Simulation summary

Within HSE06, ordered Sn0.25Si0.75 (I-42d) is found to have a theoretical E_gap of 1.05 eV.
InScO3 (R3c) was studied in PBEsol0, where its theoretical E_gap equals 5.02 eV.